compound & symmetry & case & method & computed band gap [eV] & observed \\
\hline
CdAlAsSe & R3m & -2% biaxial strain in the (0001) plane & B3PW91 & 2.26 & - \\
Cs$_{6}$OTeS & P3m1 & - & HSE06 & 2.72 & - \\
Zn$_{3}$MoO$_{6}$ & R$\bar{3}$ & - & HSE06 & 3.17 & - \\
AlAs & - & +2% biaxial strain in the (111) plane, other dimensions held & r²SCAN & 1.76 & unstrained AlAs (F-43m): band gap = 2.2 eV (0 K) \\
ZrTiSe4 & P2/m & - & MVS & 0.17 & - \\
KGaTe$_{2}$ & I4/mcm & - & HSE06 & 1.47 & - \\
TaW$_{4}$ & R$\bar{3}$m & - & HISS & 0.00 & - \\
Sr2HfSe4 & Pbam & - & HSE06 & 1.87 & - \\
ZnSe & - & -1.5% uniaxial strain along [001] & r²SCAN & 1.83 & ZnSe (F-43m): band gap = 2.7 eV (p-type) \\
NiIn$_{2}$ & Fm$\bar{3}$m & on the lattice of AuIn2 & PBEsol & 0.00 & - \\
ScC$_{3}$O$_{6}$H$_{3}$ & R3m & - & PBEsol & 3.46 & - \\
ScGe & P2$_{1}$/m & - & r2SCAN+SOC & 0.00 & - \\